DFT results

1. gaseous Ir(CO)3⁺, cation of: tricarbonyliridium: ωB97M-V//ωB97X-D3(BJ) multiplicity of the most stable spin state 1
2. gaseous MnI⁺, cation of: manganese monoiodide: ωB97M-V//ωB97X-D3(BJ) multiplicity of the most stable spin state 6
3. gaseous FeI3: ωB97M-V//PBE0-D3(BJ) multiplicity (2S + 1) of the ground state 6
4. gaseous Ni(allyl)(hfac), hfac: hexafluoroacetylacetonato: ωB97M-V//PBE0-D3(BJ) multiplicity (2S + 1) of the ground state 1